Hf(10-11)/cubic La2O3(110) junction by r2SCAN+rVV10 -> d_min (film–substrate) 2.09 angstrom, potential step due to the interface dipole 3.13 eV
cubic ZnIrZr2 (Fm-3m), partner: Ru(0001) by r2SCAN meta-GGA -> r2SCAN work of adhesion to Ru(0001) 3.61 J m-2, wetting ratio W_ad/2γ with Ru(0001) (r²SCAN) 0.642
Ge/In0.375Ga0.625As0.875P0.125 heterojunction, (110) orientation, at the in-plane lattice constant of GaAs by HSE06 with spin–orbit coupling (remark: this method failed a lab check: barrier for electrons) -> conduction-band edge of In0.375Ga0.625As0.875P0.125 above that of Ge -0.143 eV
bilayer with GaS on top of MoTe2 by r2SCAN+rVV10 -> interlayer binding energy per unit area 14.4 meV/Å², interlayer spacing 3.74 angstrom, interface dipole barrier -0.0268 eV
Fm-3m Ag(111) on R-3m RbNdSe2(10-14), fit 2 by r2SCAN+rVV10 -> d_min (film–substrate) 2.73 angstrom, potential step due to the interface dipole 1.44 eV
GaSb/Al0.4375Ga0.5625Sb on GaSb(001) by HSE06 with spin–orbit coupling -> conduction-band edge of Al0.4375Ga0.5625Sb above that of GaSb 0.335 eV, valence-band edge of GaSb above that of Al0.4375Ga0.5625Sb 0.195 eV, theoretical energy gap of GaSb 0.589 eV, theoretical energy gap of Al0.4375Ga0.5625Sb 1.12 eV
FeHf/amorphous Al2O3 by r2SCAN with HSE06 band edges (remark: a learned potential made the glass; doubtful) -> p-type Schottky barrier height 4.66 eV
Ga2AsP(001) [zincblende (100)]/SrWO4(001) junction by r2SCAN+rVV10 with HSE06 band edges -> valence-band edge of Ga2AsP above that of SrWO4 4.49 eV, conduction-band edge of Ga2AsP above that of SrWO4 0.303 eV